| crystal | case | method | remark | calculated mean energy of the majority-spin C p level in the gap (above the valence band edge) [eV] | calculated bottom of the majority-spin C p level in the gap (above the valence band edge) [eV] | calculated top of the majority-spin C p level in the gap (above the valence band edge) [eV] | filling of the majority-spin C p level in the gap [%] | share on C of the majority-spin C p level in the gap [%] |
|---|---|---|---|---|---|---|---|---|
| P63mc phase of AlN incorporating 3.0×10²¹ C atoms per cm³ in place of 6.25% of its Al atoms | neutral dopant array, unrelaxed cell (undoped r2SCAN lattice), site symmetry m, SOC off | LAK on r²SCAN geometries | not checked against measurements | 2.95 | 2.79 | 3.06 | 100 | 49 |